Calculated properties

Compound; Symmetry; Method; ΔH_f [eV per atom]
Cs2Nd2PaS6; C2/m; r²SCAN+rVV10; -2.07
In3Te; P63/mmc; r²SCAN+rVV10; -0.05
NaLiNbBr6; P-31c; r²SCAN+rVV10; -1.34
BaGeF; R-3m; DFT (r2SCAN); -2.36
CuAu14Ga; Amm2; DFT (r2SCAN); -0.01
Ba2Au3Al4Sn; P-4m2; DFT (r2SCAN); -0.59
Ba2Ir3Al9; Cmcm; DFT (r2SCAN); -0.64
Ca2RuP4; Pbca; DFT (r2SCAN); -0.96